Simulation summary

| compound | functional | remark | result |
|---|---|---|---|
| Al_ads on the Se surface of free-standing monolayer 2H-MoSSe (Janus) | r2SCAN+rVV10 | depends on the cell's size; not checked against measurements | neutral defect formation energy referenced to fcc Al 2.49 eV |
| Nb on Mo's site beside O on Te's site in free-standing monolayer 2H-MoTe2 | rev-vdW-DF2 | not checked against measurements | formation energy when neutral (from bcc Nb, O2 gas, bcc Mo and solid Te) -2.69 eV |